Formula & Symmetry & System & Method & Remark & Result \\
\hline
carbon & Fd-3m & substitutional mercury dopant (HgC), μ$_{tot}$(q = +1) = 3 μB, μ$_{tot}$(q = 0) = 2 μB & HSE06 & the spin is unsure; such values missed their lab check & full width at half maximum of the emission band at 0 K for electron capture at charge +1 0.17 eV; spectral width of the emission at T = 0 K (h⁺ capture, initial q = 0) 0.18 eV \\
monoclinic hafnium oxide & P2$_1$/c & carbon in an interstitial position (C$_\text{i}$), total magnetization (μB): 1 for q = +3, 0 for q = +2, metastable minimum for q = +2 & DD-r²SCAN & one charge is never the lowest (negative U); the host also self-traps holes; such values missed their lab check & spectral width of the emission at T = 0 K (h⁺ capture, initial q = +2) 0.66 eV \\
diamond cubic silicon & - & niobium in an interstitial position (Nb$_\text{i}$), μ$_{tot}$(q = +1) = 2 μB, μ$_{tot}$(q = 0) = 1 μB & r2SCAN & such values missed their lab check & full width at half maximum of the emission band at 0 K for electron capture at charge +1 0.09 eV; spectral width of the emission at T = 0 K (h⁺ capture, initial q = 0) 0.09 eV \\
wurtzite GaN & P63mc & interstitial Pt, net spin 0 μB at charge +4 and 1 μB at charge +3 & r2SCAN & one charge is never the lowest (negative U); one charge would lose its carrier to a band; such values missed their lab check & full width at half maximum of the emission band at 0 K for electron capture at charge +4 0.40 eV \\
β-silicon nitride & P6$_3$/m & arsenic-on-nitrogen substitution (AsN), N site with 3 Si ligands, mean bond length 1.74 Å, net spin moment 1 μB when the charge is -1 and 0 μB when it is -2, metastable geometry at charge -1 & DD-r²SCAN & one charge is never the lowest (negative U); such values missed their lab check & full width at half maximum of the emission band at 0 K for electron capture at charge -1 0.58 eV; spectral width of the emission at T = 0 K (h⁺ capture, initial q = -2) 0.52 eV \\
4H-silicon carbide & - & osmium-on-silicon substitution (OsSi), Si k-site, spin moment 1 μB at q = +1, 0 μB at q = 0, not the ground-state structure at q = 0 but a metastable one & HSE06 & such values missed their lab check & full width at half maximum of the emission band at 0 K for electron capture at charge +1 0.34 eV; spectral width of the emission at T = 0 K (h⁺ capture, initial q = 0) 0.34 eV \\
alpha-quartz SiO2 & P3221 & As on Si's site next to interstitial H, net spin 1 μB at charge +1 and 0 μB at charge 0, in a metastable form at charge 0 & r2SCAN & one charge is never the lowest (negative U); such values missed their lab check & full width at half maximum of the emission band at 0 K for electron capture at charge +1 0.67 eV \\
wurtzite aluminum nitride & P6$_3$mc & ruthenium-on-aluminum substitution (RuAl), μ$_{tot}$(q = 0) = 1 μB, μ$_{tot}$(q = -1) = 2 μB & DD-r²SCAN & the spin is unsure; such values missed their lab check & full width at half maximum of the emission band at 0 K for electron capture at charge 0 0.59 eV; spectral width of the emission at T = 0 K (h⁺ capture, initial q = -1) 0.57 eV \\
monoclinic zirconia & P2$_1$/c & mercury-on-zirconium substitution (HgZr), μ$_{tot}$(q = +2) = 0 μB, μ$_{tot}$(q = +1) = 1 μB & HISS & such values missed their lab check & full width at half maximum of the emission band at 0 K for electron capture at charge +2 0.58 eV \\
diamond-cubic Ge & Fd-3m & interstitial vanadium (V, which isn't a vacancy), net spin 3 μB at charge +2 and 4 μB at charge +1 & HISS & such values missed their lab check & full width at half maximum of the emission band at 0 K for electron capture at charge +2 0.04 eV; spectral width of the emission at T = 0 K (h⁺ capture, initial q = +1) 0.04 eV \\
zinc-blende SiGe & - & pair made of a gallium-on-silicon substitution and a silicon monovacancy (GaSi–VSi), ordered-alloy cell, N↑ − N↓ equivalent to 1 μB with defect charge 0 and 0 μB with defect charge -1 & r2SCAN & the same atoms are lower as another defect; the spin is unsure; may be a broken-symmetry spin state; such values missed their lab check & full width at half maximum of the emission band at 0 K for electron capture at charge 0 0.04 eV; spectral width of the emission at T = 0 K (h⁺ capture, initial q = -1) 0.04 eV \\
IGZO & P2/m & pair made of an aluminum-on-zinc substitution and an oxygen monovacancy (AlZn–VO), cation-ordered structure, O site coordinated by 3 In + 1 Zn, average distance 2.12 Å, total magnetic moment 1 μB for q = +2 and 0 μB for q = +1, metastable configuration for q = +1 & HISS & one charge is never the lowest (negative U); the pair isn't bound at some charges; such values missed their lab check & spectral width of the emission at T = 0 K (h⁺ capture, initial q = +1) 0.46 eV \\
α-alumina & R-3c & antimony-on-aluminum substitution (SbAl), μ$_{tot}$(q = -1) = 1 μB, μ$_{tot}$(q = -2) = 0 μB & HISS & such values missed their lab check & spectral width of the emission at T = 0 K (h⁺ capture, initial q = -2) 0.69 eV \\
hexagonal lanthanum oxide & P-3m1 & oxygen monovacancy (VO), O site with 4 La ligands, mean bond length 2.39 Å, net spin moment 0 μB when the charge is +2 and 1 μB when it is +1, metastable geometry at charge +1 & DD-r²SCAN & the host also self-traps holes; such values missed their lab check & spectral width of the emission at T = 0 K (h⁺ capture, initial q = +1) 0.44 eV \\